Q: What does rVV10 give for Pb2Ge2Se3Te3 [Cm] (+3% biaxial strain in the (001) plane, other dimensions held)?
A: The mean nearest-neighbour distance is 2.841 Å, the smallest first-neighbour distance of tellurium is 2.783 Å and the maximum first-shell bond length around tellurium is 3.788 Å.

Task: estimate the DFT-PBEsol result for monoclinic Cr5 Si6 Sr5 [Cm] (on the lattice of Sr5Mo5Si6) (remark: doubtful).
Answer: mean nearest-neighbour distance 2.499 Å and average distance from the Cr site to its first coordination shell 2.507 Å

Task: estimate the DFT-PBEsol result for orthorhombic Co3 Ga2 Mn3 N2 [Pmmm] (-3% biaxial strain in the (100) plane, other dimensions held).
Answer: mean nearest-neighbour distance 1.952 Å, smallest first-neighbour distance of cobalt 1.781 Å and maximum first-shell bond length around cobalt 1.803 Å

Task: estimate the DFT-PBEsol result for trigonal Ge1 Si2 [P3m1] (+2% uniaxial strain along [0001], other dimensions held).
Answer: mean nearest-neighbour distance 2.390 Å, smallest first-neighbour distance of germanium 2.399 Å and maximum first-shell bond length around germanium 2.436 Å

Q: What does DFT-PBEsol give for a nanosheet of molybdenum(IV) selenide?
A: The mean nearest-neighbour distance is 2.524 Å, the geometric thickness (center to center of the outermost atoms) is 3.727 Å, the lattice parameter along the a axis is 3.226 Å, the b-axis lattice constant is 5.891 Å and the avg. NN distance at the Se site (3 neighbors) is 2.549 Å.

Task: estimate the DFT-PBE result for a nanosheet of Cl2 P2 Ti1 Zr1 (+2% biaxial strain in its plane).
Answer: mean nearest-neighbour distance 2.540 Å, geometric thickness (center to center of the outermost atoms) 5.357 Å, smallest first-neighbour distance of titanium 2.486 Å and maximum first-shell bond length around titanium 2.579 Å

Task: estimate the PBE+D3(BJ) result for rhombohedral magnesium diiodide [R-3m] (-2.4% biaxial strain in the (0001) plane, other dimensions held).
Answer: mean nearest-neighbour distance 2.883 Å, smallest first-neighbour distance of iodine 2.883 Å and maximum first-shell bond length around iodine 2.883 Å

Q: What does DFT (LDA) give for rhombohedral Al1 Ga4 P2 Sb3 [R3m] (on the lattice of Ga4AlP2As3)?
A: The mean nearest-neighbour distance is 2.344 Å and the avg. NN distance at the Sb site (4 neighbors) is 2.463 Å.

Task: estimate the DFT-PBEsol result for tetragonal Ge1 O8 Sn3 [I-42m] (on the lattice of Zr3GeO8).
Answer: mean nearest-neighbour distance 1.947 Å and average distance from the Sn site to its first coordination shell 2.113 Å

Q: What does DFT-PBE give for monoclinic Al1 Ga3 In2 Sb6 [Cm] (+2.4% shear strain between [010] and [100])?
A: The mean nearest-neighbour distance is 2.717 Å, the smallest first-neighbour distance of indium is 2.808 Å and the maximum first-shell bond length around indium is 2.846 Å.

Task: estimate the DFT-PBE result for monoclinic Al1 N4 Sc3 [Pm] (-3% biaxial strain in the (010) plane, other dimensions held).
Answer: mean nearest-neighbour distance 2.017 Å, smallest first-neighbour distance of scandium 2.021 Å and maximum first-shell bond length around scandium 2.206 Å

Q: What does DFT-PBEsol give for NiAs-type FeS [P63/mmc] (on the lattice of FeSe)?
A: The mean nearest-neighbour distance is 2.467 Å and the avg. NN distance at the S site (6 neighbors) is 2.480 Å.

Q: What does DFT-PBE give for trigonal Al1 N2 Sc1 [P3m1] (on the lattice of GaAlN2)?
A: The mean nearest-neighbour distance is 1.905 Å and the avg. NN distance at the Sc site (4 neighbors) is 1.995 Å.

Task: estimate the DFT-PBE result for hexagonal cadmium(II) telluride (+3% biaxial strain in the (0001) plane, other dimensions held).
Answer: mean nearest-neighbour distance 2.909 Å, smallest first-neighbour distance of cadmium 2.909 Å and maximum first-shell bond length around cadmium 2.930 Å

Task: estimate the DFT-PBEsol result for a nanosheet of Al1 Fe1 P2 S6 (+1.2% uniaxial strain along a shortest lattice vector).
Answer: mean nearest-neighbour distance 2.144 Å, geometric thickness (center to center of the outermost atoms) 3.008 Å, smallest first-neighbour distance of iron 2.449 Å, maximum first-shell bond length around iron 2.470 Å and in-plane strain perpendicular to the loading direction -0.372 %

Task: estimate the DFT-PBEsol result for Se [Pm-3m] (+3.6% biaxial strain in the (001) plane, other dimensions held).
Answer: mean nearest-neighbour distance 2.786 Å, smallest first-neighbour distance of selenium 2.786 Å and maximum first-shell bond length around selenium 2.886 Å

Task: estimate the DFT-PBE result for a nanosheet of S1 Sn1 Te1.
Answer: mean nearest-neighbour distance 2.748 Å, geometric thickness (center to center of the outermost atoms) 3.322 Å, lattice parameter along the a axis 3.881 Å and avg. NN distance at the Sn site (3 neighbors) 2.654 Å

Task: estimate the DFT-PBE result for orthorhombic Hf1 Ni1 Si2 [Pmn21] (+1.5% uniaxial strain along [100], other dimensions held).
Answer: mean nearest-neighbour distance 2.478 Å, smallest first-neighbour distance of nickel 2.393 Å and maximum first-shell bond length around nickel 2.595 Å

Q: What does DFT-PBEsol give for Fe7Co [Im-3m] (+2.4% biaxial strain in the (001) plane, other dimensions held)?
A: The mean nearest-neighbour distance is 2.460 Å, the smallest first-neighbour distance of cobalt is 2.460 Å and the maximum first-shell bond length around cobalt is 2.460 Å.

Q: What does DFT-PBE give for rhombohedral Al2 B1 La1 O6 [R32] (on the lattice of LaSc2BO6)?
A: The mean nearest-neighbour distance is 1.735 Å and the avg. NN distance at the Al site (3 neighbors) is 1.845 Å.

Q: What does DFT-PBE give for tetragonal O8 Rb2 Sc1 Ta2 [P4/mmm] (on the lattice of Cs2ScTa2O8)?
A: The mean nearest-neighbour distance is 2.290 Å and the avg. NN distance at the Rb site (8 neighbors) is 3.284 Å.

Task: estimate the DFT-PBEsol result for rhombohedral Cd1 S6 Sb2 Ti1 [R3] (on the lattice of MgSb2TiS6).
Answer: mean nearest-neighbour distance 2.470 Å and avg. NN distance at the Cd site (6 neighbors) 2.674 Å

Q: What does DFT-PBE give for trigonal Hg1 S2 Zn1 [P3m1] (+1.6% uniaxial strain along [0001], other dimensions held)?
A: The mean nearest-neighbour distance is 2.436 Å, the smallest first-neighbour distance of zinc is 2.366 Å and the maximum first-shell bond length around zinc is 2.437 Å.

Q: What does rev-vdW-DF2 give for hexagonal Br8 Ge3 Sn1 [P-6m2] (-4.5% biaxial strain in the (0001) plane, other dimensions held)?
A: The mean nearest-neighbour distance is 2.861 Å, the smallest first-neighbour distance of tin is 2.966 Å and the maximum first-shell bond length around tin is 2.966 Å.